HSE06+SOC run on C10H8AgN3O2 (P2/c, #13), electron carriers finished: absolute Seebeck coefficient S(T = 600 K) at doping level N = 1e+18 cm⁻³ = -723 μV/K, absolute Seebeck coefficient S(T = 600 K) at doping level N = 1e+19 cm⁻³ = -524 μV/K, absolute Seebeck coefficient S(T = 600 K) at doping level N = 1e+20 cm⁻³ = -327 μV/K, absolute Seebeck coefficient S(T = 600 K) at doping level N = 1e+21 cm⁻³ = -138 μV/K
r2SCAN+SOC run on KNOF2 (Pnma, #62), electron carriers (remark: The electrons are so heavy that they may hop rather than move in bands, which the calculation assumes) finished: absolute Seebeck coefficient S(T = 600 K) at doping level N = 1e+18 cm⁻³ = -808 μV/K, absolute Seebeck coefficient S(T = 600 K) at doping level N = 1e+19 cm⁻³ = -610 μV/K, absolute Seebeck coefficient S(T = 600 K) at doping level N = 1e+20 cm⁻³ = -411 μV/K, absolute Seebeck coefficient S(T = 600 K) at doping level N = 1e+21 cm⁻³ = -213 μV/K
r2SCAN+SOC run on Sr6CaHf(BO3)6 (R-3, #148), holes (remark: The holes are so heavy that they may hop rather than move in bands, which the calculation assumes) finished: absolute Seebeck coefficient S(T = 600 K) at doping level N = 1e+18 cm⁻³ = 811 μV/K, absolute Seebeck coefficient S(T = 600 K) at doping level N = 1e+19 cm⁻³ = 612 μV/K, absolute Seebeck coefficient S(T = 600 K) at doping level N = 1e+20 cm⁻³ = 414 μV/K, absolute Seebeck coefficient S(T = 600 K) at doping level N = 1e+21 cm⁻³ = 214 μV/K
HSE06+SOC run on OsAl2 (I4/mmm, #139), holes finished: absolute Seebeck coefficient S(T = 600 K) at doping level N = 1e+18 cm⁻³ = 538 μV/K, absolute Seebeck coefficient S(T = 600 K) at doping level N = 1e+19 cm⁻³ = 342 μV/K, absolute Seebeck coefficient S(T = 600 K) at doping level N = 1e+20 cm⁻³ = 163 μV/K, absolute Seebeck coefficient S(T = 600 K) at doping level N = 1e+21 cm⁻³ = 79 μV/K
r2SCAN+SOC run on YSc3O6 (Ia-3), electrons finished: absolute Seebeck coefficient S(T = 600 K) at doping level N = 1e+18 cm⁻³ = -593 μV/K, absolute Seebeck coefficient S(T = 600 K) at doping level N = 1e+19 cm⁻³ = -396 μV/K, absolute Seebeck coefficient S(T = 600 K) at doping level N = 1e+20 cm⁻³ = -206 μV/K, absolute Seebeck coefficient S(T = 600 K) at doping level N = 1e+21 cm⁻³ = -64 μV/K
r2SCAN+SOC run on Cu2HgSiS4 (Pmn21), electrons (remark: The undoped crystal's own electrons and holes change the coefficient by 10 μV/K or more up to 10¹⁸ per cm³ at 900 K, and the second set's often at heavier doping and lower temperature too. Those values hang on the gap, and on giving electrons and holes the same relaxation time. r2SCAN usually makes a gap too narrow. HSE06 gives these bands a gap of 1.64 eV) finished: absolute Seebeck coefficient S(T = 600 K) at doping level N = 1e+18 cm⁻³ = -397 μV/K, absolute Seebeck coefficient S(T = 600 K) at doping level N = 1e+19 cm⁻³ = -211 μV/K, absolute Seebeck coefficient S(T = 600 K) at doping level N = 1e+20 cm⁻³ = -82 μV/K
HSE06+SOC run on Sb2OSeS (C2/m), electrons finished: absolute Seebeck coefficient S(T = 600 K) at doping level N = 1e+18 cm⁻³ = -572 μV/K, absolute Seebeck coefficient S(T = 600 K) at doping level N = 1e+19 cm⁻³ = -376 μV/K, absolute Seebeck coefficient S(T = 600 K) at doping level N = 1e+20 cm⁻³ = -188 μV/K, absolute Seebeck coefficient S(T = 600 K) at doping level N = 1e+21 cm⁻³ = -37 μV/K
r2SCAN+SOC run on zinc-blende beryllium selenide (F-43m, #216), holes finished: absolute Seebeck coefficient S(T = 600 K) at doping level N = 1e+18 cm⁻³ = 594 μV/K, absolute Seebeck coefficient S(T = 600 K) at doping level N = 1e+19 cm⁻³ = 397 μV/K, absolute Seebeck coefficient S(T = 600 K) at doping level N = 1e+20 cm⁻³ = 212 μV/K, absolute Seebeck coefficient S(T = 600 K) at doping level N = 1e+21 cm⁻³ = 84 μV/K
r2SCAN+SOC run on clinoenstatite (magnesium metasilicate) (P2_1/c, #14), electron carriers finished: absolute Seebeck coefficient S(T = 600 K) at doping level N = 1e+18 cm⁻³ = -478 μV/K, absolute Seebeck coefficient S(T = 600 K) at doping level N = 1e+19 cm⁻³ = -283 μV/K, absolute Seebeck coefficient S(T = 600 K) at doping level N = 1e+20 cm⁻³ = -112 μV/K
r2SCAN+SOC run on double perovskite barium magnesium tungstate, electron carriers finished: absolute Seebeck coefficient S(T = 600 K) at doping level N = 1e+18 cm⁻³ = -732 μV/K, absolute Seebeck coefficient S(T = 600 K) at doping level N = 1e+19 cm⁻³ = -534 μV/K, absolute Seebeck coefficient S(T = 600 K) at doping level N = 1e+20 cm⁻³ = -337 μV/K, absolute Seebeck coefficient S(T = 600 K) at doping level N = 1e+21 cm⁻³ = -154 μV/K
HSE06+SOC run on ScTaCo2Sb2 (Pmn2_1, #31), holes finished: absolute Seebeck coefficient S(T = 600 K) at doping level N = 1e+18 cm⁻³ = 623 μV/K, absolute Seebeck coefficient S(T = 600 K) at doping level N = 1e+19 cm⁻³ = 426 μV/K, absolute Seebeck coefficient S(T = 600 K) at doping level N = 1e+20 cm⁻³ = 237 μV/K, absolute Seebeck coefficient S(T = 600 K) at doping level N = 1e+21 cm⁻³ = 122 μV/K
r2SCAN+SOC run on ordered Mg0.25Zn0.75Se (P-43m, #215), electron carriers finished: absolute Seebeck coefficient S(T = 600 K) at doping level N = 1e+18 cm⁻³ = -342 μV/K, absolute Seebeck coefficient S(T = 600 K) at doping level N = 1e+19 cm⁻³ = -160 μV/K, absolute Seebeck coefficient S(T = 600 K) at doping level N = 1e+20 cm⁻³ = -49 μV/K
r2SCAN+SOC run on sulvanite-type copper vanadium telluride, electron carriers (remark: The undoped crystal's own electrons and holes change the coefficient by 10 μV/K or more up to 10¹⁹ per cm³ at 600 K and up to 10²⁰ at 900 K, and the second set's often at heavier doping and lower temperature too. Those values, of which some even have their sign reversed, hang on the gap, and on giving electrons and holes the same relaxation time. r2SCAN usually makes a gap too narrow. HSE06 gives these bands a gap of 1.00 eV) finished: absolute Seebeck coefficient S(T = 600 K) at doping level N = 1e+18 cm⁻³ = -114 μV/K, absolute Seebeck coefficient S(T = 600 K) at doping level N = 1e+19 cm⁻³ = -596 μV/K, absolute Seebeck coefficient S(T = 600 K) at doping level N = 1e+20 cm⁻³ = -416 μV/K, absolute Seebeck coefficient S(T = 600 K) at doping level N = 1e+21 cm⁻³ = -221 μV/K
HSE06+SOC run on Ba6OSe3S2 (C2/m, #12), electron carriers finished: absolute Seebeck coefficient S(T = 600 K) at doping level N = 1e+18 cm⁻³ = -582 μV/K, absolute Seebeck coefficient S(T = 600 K) at doping level N = 1e+19 cm⁻³ = -385 μV/K, absolute Seebeck coefficient S(T = 600 K) at doping level N = 1e+20 cm⁻³ = -201 μV/K, absolute Seebeck coefficient S(T = 600 K) at doping level N = 1e+21 cm⁻³ = -61 μV/K
r2SCAN+SOC run on BaSr3Ca2Mo2O12 (R3m), electrons finished: absolute Seebeck coefficient S(T = 600 K) at doping level N = 1e+18 cm⁻³ = -712 μV/K, absolute Seebeck coefficient S(T = 600 K) at doping level N = 1e+19 cm⁻³ = -514 μV/K, absolute Seebeck coefficient S(T = 600 K) at doping level N = 1e+20 cm⁻³ = -318 μV/K, absolute Seebeck coefficient S(T = 600 K) at doping level N = 1e+21 cm⁻³ = -134 μV/K
HSE06+SOC run on Cs2SrV4O12 (P4/mmm, #123), holes finished: absolute Seebeck coefficient S(T = 600 K) at doping level N = 1e+18 cm⁻³ = 739 μV/K, absolute Seebeck coefficient S(T = 600 K) at doping level N = 1e+19 cm⁻³ = 541 μV/K, absolute Seebeck coefficient S(T = 600 K) at doping level N = 1e+20 cm⁻³ = 344 μV/K, absolute Seebeck coefficient S(T = 600 K) at doping level N = 1e+21 cm⁻³ = 161 μV/K